* aqueous-phase scission of the indium–nitrogen bond in InCl₂(H₂O)-NH₂ (a molecular model for InN) by H₃PO₄, 3 further explicit waters, etchant at 1 mol/L, a path on which the metal first binds the new group: ωB97M-V/C-PCM//B3LYP-D4 (remark: this method missed its lab check; includes the metal's uptake of water; the metal may hold too few waters) G_rel of the reactant complex (RC) at 25 °C, with the infinitely separated reactants set to zero -49.1 kJ mol⁻¹, G(TS1) − G(separated reactants) for In–O formation at 25 °C -13.1 kJ mol⁻¹, free energy at 25 °C of the intermediate with the bond unbroken and a new non-aqua ligand on the metal centre, relative to the isolated reactants -71.0 kJ mol⁻¹, free energy of the second transition state (In–N bond breaking) relative to the isolated reactants at 25 °C -1.8 kJ mol⁻¹, Gibbs free energy of the product complex relative to the separated reactants at 25 °C -55.3 kJ mol⁻¹
* Si-N bond breaking by HF₂⁻(aq) in SiCN modeled as a Si(OH)₃-N(CH₃)₂ cluster, 3 further explicit waters, etchant at 1 mol/L, associative path: r²SCAN-D4/SMD//B3LYP-D4 (remark: this method missed its lab check) G_rel of the reactant complex (RC) at 25 °C, with the infinitely separated reactants set to zero -24.1 kJ mol⁻¹, G(TS1) − G(separated reactants) for Si–F formation at 25 °C 4.0 kJ mol⁻¹, G_rel of the intermediate (adduct, 25 °C, separated reactants as reference) -46.6 kJ mol⁻¹, ΔG(TS2, Si–N cleavage + H transfer) vs. separated reactants at 25 °C -44.4 kJ mol⁻¹, Gibbs free energy of the product complex relative to the separated reactants at 25 °C -83.7 kJ mol⁻¹
* the aqueous cleavage of the Si-C bond of Si(OH)3-CH2NH2 (a cluster model of a low-k film, as made or after a plasma) by HF2⁻, 3 further explicit waters, etchant at 1 mol/L, associative path: LC-ωPBE-D3(BJ)/SMD//B3LYP-D4 (remark: this method missed its lab check) G_rel of the reactant complex (RC) at 25 °C, with the infinitely separated reactants set to zero -19.0 kJ mol⁻¹, G(TS1) − G(separated reactants) for Si–F formation at 25 °C 10.3 kJ mol⁻¹, G_rel of the intermediate (adduct, 25 °C, separated reactants as reference) -3.6 kJ mol⁻¹, G(TS2) − ΣG(isolated reactants) for Si–C bond breaking with H transfer at 25 °C 101.4 kJ mol⁻¹, Gibbs free energy of the product complex relative to the separated reactants at 25 °C -116.9 kJ mol⁻¹
* wet-etch step in which aqueous F⁻ with NH₄⁺ cleaves the Si-Si bond of Si(OH)₃-SiH₃ (cluster model of Si), 3 further explicit waters, etchant at 1 mol/L, its parts already together, associative path: PBE0-D3(BJ)/SMD//B3LYP-D4 (remark: this method missed its lab check) G_rel of the reactant complex (RC) at 25 °C, with the infinitely separated reactants set to zero 10.5 kJ mol⁻¹, G(TS1) − G(separated reactants) for Si–F formation at 25 °C 43.7 kJ mol⁻¹, ΔG of the first intermediate (adduct) vs. separated reactants at 25 °C 29.2 kJ mol⁻¹, ΔG‡ of TS2 (Si–Si scission, 25 °C) measured from the separated reactants 56.8 kJ mol⁻¹, G(INT2) − G(separated reactants) at 25 °C (bond broken, new group on the center) 28.8 kJ mol⁻¹, Gibbs energy ΔG of transition state 3 (hydrogen transfer step) with respect to infinitely separated reactants at 25 °C 26.6 kJ mol⁻¹
* the aqueous cleavage of the Si-C bond of Si(CH2SiH3)(OH)2-CH2SiH3 (a cluster model of SiC or SiCO) by HF, 3 further explicit waters, etchant at 1 mol/L, dissociative path: ωB97M-V/C-PCM//B3LYP-D4 (remark: this method missed its lab check) G_rel of the reactant complex (RC) at 25 °C, with the infinitely separated reactants set to zero 20.5 kJ mol⁻¹, Gibbs energy of the first transition state relative to the separated reactants (Si-C breaks and H transfer, 25 °C) 154.8 kJ/mol, Gibbs energy of the first intermediate relative to the separated reactants (with the bond broken and nothing in its place, 25 °C) 115.3 kJ/mol, Gibbs energy ΔG at 25 °C of transition state 2 (2 hydrogen transfers) referenced to infinitely separated reactants 135.5 kJ mol⁻¹, G_rel of Int2 (bond cleaved without replacement, T = 25 °C, isolated reactants as zero) 129.0 kJ mol⁻¹, Gibbs free energy of the product complex relative to the separated reactants at 25 °C -86.7 kJ mol⁻¹
* the aqueous cleavage of the Ge-N bond of Ge(OH)3-NHGeH3 (a cluster model of germanium oxynitride) by HF, 3 further explicit waters, etchant at 1 mol/L, associative path: PBE0-D3(BJ)/SMD//B3LYP-D4 (remark: this method missed its lab check) G_rel of the reactant complex (RC) at 25 °C, with the infinitely separated reactants set to zero -1.3 kJ mol⁻¹, G(TS1) − G(separated reactants) for Ge–F formation at 25 °C 14.0 kJ mol⁻¹, G_rel of the intermediate (adduct, 25 °C, separated reactants as reference) -28.2 kJ mol⁻¹, free energy of the second transition state (Ge–N bond breaking) relative to the isolated reactants at 25 °C 10.1 kJ mol⁻¹, Gibbs free energy of the product complex relative to the separated reactants at 25 °C -35.4 kJ mol⁻¹
* aqueous Si(OH)₃-CH₂SiH₃ + NH₂O⁻ reaction (Si-C bond broken, SiC or SiCO cluster model), 3 further explicit waters, etchant at 1 mol/L, associative path: ωB97M-V/SMD//B3LYP-D4 (remark: this method missed its lab check) G_rel of the reactant complex (RC) at 25 °C, with the infinitely separated reactants set to zero -24.5 kJ mol⁻¹, G(TS1) − G(separated reactants) for Si–O formation at 25 °C 19.3 kJ mol⁻¹, G_rel of the intermediate (adduct, 25 °C, separated reactants as reference) 9.6 kJ mol⁻¹, G(TS2) − ΣG(isolated reactants) for Si–C bond breaking with H transfer at 25 °C 100.3 kJ mol⁻¹, Gibbs free energy of the product complex relative to the separated reactants at 25 °C -89.6 kJ mol⁻¹
* the aqueous cleavage of the Si-N bond of Si(NHSiH3)2(OH)-NHSiH3 (a cluster model of silicon nitride) by HF2⁻, 3 further explicit waters, etchant at 1 mol/L, associative path: ωB97M-V/C-PCM//B3LYP-D4 (remark: this method missed its lab check) G_rel of the reactant complex (RC) at 25 °C, with the infinitely separated reactants set to zero 20.5 kJ mol⁻¹, G(TS1) − G(separated reactants) for Si–F formation at 25 °C 60.6 kJ mol⁻¹, ΔG of the first intermediate (adduct) vs. separated reactants at 25 °C 27.3 kJ mol⁻¹, Gibbs energy ΔG at 25 °C of transition state 2 (2 hydrogen transfers) referenced to infinitely separated reactants 54.8 kJ mol⁻¹, ΔG of the second intermediate vs. separated reactants (adduct, 25 °C) 7.1 kJ mol⁻¹, free energy at 25 °C of the third activated complex (cleavage of the Si-N bond) with the separated reactants taken as zero 12.0 kJ mol⁻¹